DFT results

Compound	System	Theory	Remark	O 1s XPS binding energy shift vs. the mean over O atoms in the defect-free film [eV]
amorphous In-Ga-Zn-O (In:Ga:Zn = 2:1:3)	O atom (neighbours Ga at 1.87 Å (which has 4 O), Zn at 2.00 Å (4 O), Zn at 2.01 Å (4 O), In at 2.23 Å (3 O); 3.14 Å from the defect) at an O vacancy holding one H (charge -1; as H on metal; the missing O was bonded to 2 In and 2 Zn; nearest metals Zn at 1.8 Å, Zn at 1.9 Å, In at 2.4 Å, In at 3.1 Å and Zn at 3.5 Å)	r²SCAN ΔSCF	not checked against measurements; a learned potential made the glass; the structure isn't a minimum in HSE06; it may ionize in a larger cell; metals trap two of the electrons, and in HSE06 such forms are almost never as stable as charge +1; without the cell's charged background, about 0.2 eV higher per unit of positive charge	-0.02